r²SCAN+SOC gives tetragonal ordered HgS0.75Se0.25 [No. 139] a calculated E_gap of 0.00 eV.
r²SCAN+D3(BJ) gives monoclinic lithium indium oxide Li5InO4 [No. 12] (remark: doubtful) a directional harmonic mean hole mass ⟨1/m_h*⟩⁻¹ of 1.060 m_0.
r2SCAN predicts that tetragonal Au3AsSe4 [No. 121] has a ρ_calc of 7.961 g/cm³, an avg. NN distance r_NN of 2.515 Å, a unit cell dimension a of 5.904 Å, a cell parameter along the c axis of 11.75 Å and an average distance from Au to its 4 nearest neighbors of 2.579 Å.
r2SCAN predicts that CaTiPt2Ga [I-4m2] has an E_f of -0.95 eV atom⁻¹.